Computed values

r²SCAN predicts that the scandium aluminum nitride Sc5Al2N7 [R-3m, No. 166] (+1.5% biaxial strain in (0001), no Poisson relaxation) has a strain energy Es of 8.297 meV/atom and a half-trace of the in-plane stress tensor (compression negative) of 8.179 GPa.

LDA predicts that CdZnSeTe [P3m1] (-1.5% biaxial strain in the (0001) plane) has a strain energy Es of 3.570 meV/atom and a half-trace of the in-plane stress tensor (compression negative) of -1.389 GPa.

MACE-MPA-0 (machine-learned potential) predicts that intermetallic MoMn2Al [Fm-3m, No. 225] (biaxially strained by -3% in the (001) plane) has a strain energy Es of 20.36 meV/atom and a half-trace of the in-plane stress tensor (compression negative) of -8.114 GPa.

LDA gives wurtzite magnesium telluride (biaxially strained by +3% in the (0001) plane) a strain energy Es of 11.11 meV/atom and a half-trace of the in-plane stress tensor (compression negative) of 1.746 GPa.

rSCAN predicts that NaBrF2 [P6_3/mmc, No. 194] (under uniaxial strain of -1.5% in the [0001] direction) has a strain energy Es of 0.881 meV/atom and a tension-positive uniaxial stress of -0.820 GPa.

SevenNet-0 (machine-learned potential) predicts that K2MgGeSe4 [I-42m, No. 121] (biaxially strained by +1.2% in the (110) plane) has a strain energy Es of 0.946 meV/atom and a half-trace of the in-plane stress tensor (compression negative) of 0.442 GPa.

WC predicts that Sr4SnTe5 [I4/mmm] (+0.75% uniaxial strain along [001]) has a strain energy Es of 0.588 meV/atom and a tension-positive uniaxial stress of 0.699 GPa.

PBEsol predicts that c-boron monophosphide (under uniaxial strain of +1% in the [110] direction) has a strain energy Es of 1.330 meV/atom and a tension-positive uniaxial stress of 3.716 GPa.

PBEsol predicts that the lanthanum lutetium niobium oxide LaLuNb2O8 [Cm, No. 8] (biaxially strained by +2% in the (001) plane) has a strain energy Es of 7.541 meV/atom and a half-trace of the in-plane stress tensor (compression negative) of 4.511 GPa.

r²SCAN gives Ge3Si6C [Cm, No. 8] (uniaxially strained by +3% along [001], zero transverse strain) a strain energy Es of 11.29 meV/atom and a tension-positive uniaxial stress of 6.263 GPa.

r²SCAN+SOC gives GeSiC [P3m1, No. 156] (under uniaxial strain of -2% in the [0001] direction) (remark: doubtful) a strain energy Es of 4.960 meV/atom.

MACE-MPA-0 (machine-learned potential) predicts that Heusler MnCo2Ge (under uniaxial strain of -0.8% in the [111] direction) has a strain energy Es of 0.800 meV/atom and a tension-positive uniaxial stress of -2.747 GPa.

PBEsol gives Pb2Cd2S3Te [Pm] (+4.5% uniaxial strain along [010]) a strain energy Es of 5.999 meV/atom and a tension-positive uniaxial stress of 1.433 GPa.

r²SCAN predicts that Hf2CrN3 [Immm] (+1.5% biaxial strain in the (001) plane, other dimensions held) (remark: doubtful: two programs disagree under PBEsol) has a strain energy Es of 8.900 meV/atom.

SevenNet-0 (machine-learned potential) predicts that Ba3MgO [Pm-3m] (+1% biaxial strain in the (001) plane) has a strain energy Es of 0.920 meV/atom and a half-trace of the in-plane stress tensor (compression negative) of 0.404 GPa.

MEAM (force field) gives L12 VPd3 (biaxially strained by +0.8% in the (111) plane) (remark: not the ground state) a strain energy Es of 1.957 meV/atom and a half-trace of the in-plane stress tensor (compression negative) of 2.638 GPa.